Simulation summary

unfunctionalized Cu2O(111), ordered monolayer of the amine C12H27N (R-NH2 → RNH2*, R = dodecyl), grafting density 4.84 molecules/nm², 3 per simulation cell by optB88-vdW on rev-vdW-DF2 geometries (remark: not checked against measurements; a non-stoichiometric surface may be more stable; not every molecule is bonded to the surface; includes a rearrangement of the surface) => reaction energy per molecule (from the uncoated surface and the gas, negative if favourable) -2.66 eV
product complex of the gas-phase reaction Hf(CH3O)(MeCp)2(CH3) + C6H5OH → Hf(OC6H5)(MeCp)2(CH3) + CH3OH, singlet; second reactant: a molecular model of a phenolic hydroxyl; surface modeled: an oxidised carbon mask, or a resist by ωB97X-D3(BJ) => Hf-O distance (bond that the reaction breaks) 4.19 Å, Hf-O Mayer bond order (bond that the reaction breaks) 0.02, H-O distance (bond that the reaction breaks) 1.88 Å, H-O Mayer bond order (bond that the reaction breaks) 0.04, Hf-O distance (bond that the reaction forms) 2.03 Å, Hf-O Mayer bond order (bond that the reaction forms) 0.77
4H-silicon carbide, Sb(Si) defect, 4H, hexagonal silicon site, +1 charge state, defect density 1e20 cm⁻³, electron-phonon scattering neglected, isotropic average by HSE06 (partly with r2SCAN force constants) + T-matrix and Boltzmann transport (remark: the same calculation in r2SCAN missed its lab check on dopants that give free carriers; the defect's scattering is probably a little low; from a small supercell, whose images affect the defect strongly) => lattice thermal conductivity at 300 K (with only the defect's force-constant change) 399 W/(m K)
a-Al2O3 slab with 7.2 surface OH per nm², reaction O-H* + MoO2Cl2 → O-MoO2Cl* + HCl at a full inhibitor layer of benzenethiol (bound by PhSH + OH* → C6H5S* + H2O; 2.7 per nm²), less one molecule per cell,, 1.11 nm² slab cell, gas phase at 10 Pa by transition-state theory on ωB97M-V//r2SCAN+rVV10 (remark: not checked against measurements; one patch of a glass that a learned potential made; the slab has a lower form; with estimated vibrations) => log10 of the net rate per site in s⁻¹, ignoring competing reactions (250 °C) -2.0, log10 of the net rate per site in s⁻¹, ignoring competing reactions (400 °C) -1.6, log10 of the net rate per site in s⁻¹, ignoring competing reactions (550 °C) -1.3